| Compound | Case | Functional | Remark | Result |
|---|---|---|---|---|
| α-cristobalite SiO2(101) with 4.9 single silanols per nm² | reaction O-InMe2* + O3 → O-InMe(OOOMe)* (oxidant's insertion; following O-H* + InMe3 → O-InMe2* + CH4; the grafted In is bonded to one O and one OH of the surface), 1.63 nm² cell | r²SCAN+rVV10 | - | Bader charge of the reacting In atom at the transition state 1.61 e; Bader charge of the reacting C atom at the transition state -0.13 e |
| bare Cu(111) surface | C atom (bonded to 3 H and I) of intact adsorbed CH3I, surface coverage 1.14 nm⁻² | r²SCAN+rVV10 | - | shortest bond length C-H 1.08 Å; longest bond length C-H 1.09 Å; bond length C-I 2.18 Å; height above the adsorbate-free surface's top heavy atom 3.4 Å |
| sinoite (Si2N2O) | aluminum-vacancy pair (Al_Si–Vac_N), charge -1, spin 1/2, about C1 symmetry, nucleus: Al with 1 O at 1.73 Å and 2 N at 1.85 to 1.86 Å, part of the defect, 2.69 Å from the atom with the most spin | PBEsol on HSE06 geometries | the isotropic part lacks core polarization | isotropic ²⁷Al hyperfine coupling a -17.7 MHz; axial ²⁷Al hyperfine coupling b (A∥ = a + 2b) 5.11 MHz |
| pristine Ru(0001) | tetrakis(tert-butoxo)hafnium adsorbed on a full inhibitor layer of butanal (bound by butanal → C4H7O* + ½ H2; 3.8 per nm²), surface cell area 1.57 nm², p = 10 Pa | transition-state theory on optB88-vdW//r²SCAN+rVV10 | not checked against measurements; with estimated vibrations | log10 of the equilibrium fractional coverage by the intact molecule, ignoring reactions (250 °C) -4.6 |
| reaction BH3(AsH3)(g) → BH2(AsH3)(g) + H(g) | - | CCSD(T)//ωB97X-D3(BJ) | not checked against measurements | bond dissociation energy at 0 K 4.04 eV |
| β-Si3N4(0001) slab carrying 6.0 OH and 6.0 NH surface groups per nm² | reaction O-[C3H9Si]* + Hf(NMe2)4 → O-Hf(NMe2)3* + [C3H9Si]NMe2 (Hf(NMe2)4 = tetrakis(dimethylamido)hafnium) at a full inhibitor layer of (dimethylamino)trimethylsilane (bound by SiMe3(NMe2) + H* → SiC3H9* + C2H7N; 2.0 per nm²), surface cell area 1.50 nm², p = 10 Pa | transition-state theory on r²SCAN+rVV10 | not checked against measurements; from a constrained structure, not a true saddle; the slab has a lower form; with estimated vibrations | log10 of the prefactor of the reaction from the adsorbed state in s⁻¹ (250 °C) 12.4; log10 of the rate constant of the reaction from the adsorbed state in s⁻¹ (250 °C) -9.7 |
| clean CoSi2(111) surface with Si-Co-Si trilayer termination | reaction H2 → H* + H*, cell footprint 1.10 nm² | r²SCAN+rVV10 | not checked against measurements | reaction energy (from the separated reactants to the adsorbed products) -0.82 eV |
| amorphous InGaZnO4 (a-InGaZnO4) | O atom (bonded to 3 Ga; 2.86 Å from the defect) at interstitial H (charge -1; as H on metal; nearest metals Zn at 1.7 Å, Ga at 1.7 Å, Zn at 2.7 Å, Ga at 3.2 Å and Ga at 3.2 Å) | LAK on r²SCAN geometries | such values missed their lab check; a learned potential made the glass; usually not the lowest form at this charge | quadrupole coupling C_Q of ¹⁷O 3.18 MHz |
| sapphire (Al2O3) | germanium-hydrogen pair (Ge_Al–H_i), charge state -2 | DFT (r2SCAN) | - | Bader charge of O (mean over 3 atoms 2.0 Å from the defect's centre) -1.61 e; Bader charge of Al (one atom 2.5 Å from the defect's centre) 2.52 e; Bader charge of O (mean over 3 atoms 2.6 Å from the defect's centre) -1.68 e; Bader charge of Al (one atom 2.9 Å from the defect's centre) 2.52 e; Bader charge of Al (mean over 3 atoms 3.0 Å from the defect's centre) 2.52 e; Bader charge of O (mean over 3 atoms 3.2 Å from the defect's centre) -1.65 e |
| monoclinic HfO2(001) between TaN(001) electrodes | Ta atom (bonded to 1 O at 2.14 Å, 5 N at 2.20 to 2.40 Å and 2 Ta at 2.74 to 2.76 Å; in the electrode's outer plane) in a stack | LAK ΔSCF on r²SCAN geometries | atoms' shifts narrowly missed their lab check; one small model of the interface; the stack has a lower, rebuilt form | difference of the Ta 4f binding energy from that of gaseous TaF5 (the solid's counted from the Fermi level, and the gas's from the vacuum level) -11.60 eV; core-level Ta 4f binding-energy shift (relative to the mean line inside the electrode) 0.26 eV |
| amorphous MoO3 with 4.1 OH/nm² (model of the native oxide on Mo) | tetrakis(dimethylamido)hafnium adsorbed on a full inhibitor layer of (dimethylamino)trimethylsilane (bound by SiMe3(NMe2) + H* → SiC3H9* + C2H7N; 2.7 per nm²), less one molecule per cell,, cell footprint 1.46 nm² | r²SCAN+rVV10 | one patch of a glass that a learned potential made | shortest distance from the molecule's Hf to the surface's O 2.18 Å; height of the precursor's Hf above the undisturbed layer's top heavy atom -0.8 Å; net Bader charge of the adsorbed molecule 0.94 e |
| adsorbed CN on Si-terminated IrSi(011), with lattice axes ordered b < a < c | 1.57 nm² of surface per periodic cell | RPBE//rev-vdW-DF2 | not checked against measurements; the surface itself rearranges | mean formation energy per adsorbate (7.6 per nm², against CH4(g), NH3(g) and H2(g)) 2.97 eV; mean formation energy per adsorbate (8.3 per nm², against CH4(g), NH3(g) and H2(g)) 3.08 eV; mean formation energy per adsorbate (11.4 per nm², against CH4(g), NH3(g) and H2(g)) 3.52 eV |
| gas-phase protolysis Ru(CH3)Cp(CO)2 + CH3OH → Ru(CH3O)Cp(CO)2 + CH4 | - | ωB97X-D3(BJ) | - | Ru-C distance (reacting bond in the first reactant) 2.12 Å; Ru-C Mayer bond order (reacting bond in the first reactant) 0.94; Hirshfeld charge on the Ru in the first reactant 0.33 e; H-O distance (reacting bond in the second reactant) 0.96 Å; H-O Mayer bond order (reacting bond in the second reactant) 0.98 |
| gas-phase reaction Ti(OMe)4(PH3) → Ti(OMe)4 + PH3 | - | ωB97M-V//PBE0-D3(BJ) | not checked against measurements; a ligand is only loosely held | bond dissociation enthalpy at 298 K 10.8 kJ/mol; Gibbs energy of reaction at 298 K and 1 bar -22 kJ/mol; Gibbs energy of reaction at 500 K and 1 bar -47 kJ/mol; Gibbs energy of reaction at 700 K and 1 bar -71 kJ/mol |
| an isolated pair of neutral Cr and Rh atoms | lowest electronic state found, relative to the separate atoms | scalar-relativistic r²SCAN | not checked against measurements | interaction energy (0.6 Å apart) 985.4 eV; interaction energy (0.7 Å apart) 537.5 eV; interaction energy (0.8 Å apart) 302.6 eV; interaction energy (0.9 Å apart) 176.7 eV; interaction energy (1 Å apart) 105.1 eV; interaction energy (1.1 Å apart) 62.28 eV |
| cubic GaAs | substitutional bromine on the arsenic site, charge state +2, free-carrier scattering neglected, defect concentration 1 × 10²⁰ cm⁻³ | HSE06 (partly with r²SCAN force constants) + T-matrix and Boltzmann transport | the same calculation in r2SCAN missed its lab check on dopants that give free carriers; the defect's scattering is probably a little low | mean phonon-defect scattering rate from the force-constant change alone (0.5 THz) 0.055 ns⁻¹; mean phonon-defect scattering rate from the force-constant change alone (1 THz) 1.1 ns⁻¹; mean phonon-defect scattering rate from the force-constant change alone (1.5 THz) 9.7 ns⁻¹; mean phonon-defect scattering rate from the force-constant change alone (2 THz) 44 ns⁻¹; mean phonon-defect scattering rate from the force-constant change alone (3 THz) 64 ns⁻¹; mean phonon-defect scattering rate from the force-constant change alone (4 THz) 97 ns⁻¹ |